Zn_Hf near the a-HfO₂/a-InGaZn₄O₇ interface, 1.0 Å from interface 2 in a-HfO₂, coordinated by 7 O | HISS (remark: one site in one model; involves a charge at which the stack's own anions bond to each other; not converged with the cell's size; the same calculation in HSE06 missed its lab check) | (0/-2) charge transition level above the VBM of amorphous InGaZn₄O₇: 2.35 eV